DFT results

* Cl/In0.5Ga0.5As(110) with 8.2 Cl atoms nm⁻² adsorbed on the originally clean surface, 1.46 nm² cell: r2SCAN+rVV10 (remark: a rebuilt layer, which a real surface needn't reach; from a provisional projection; the alloy is an ordered stand-in) mean ICOHP of the intact back bonds to As before the modification (surface In bonded to 1 Cl of the added atoms) -4.23 eV, mean ICOHP of the intact back bonds to As after the modification (surface In bonded to 1 Cl of the added atoms) -4.41 eV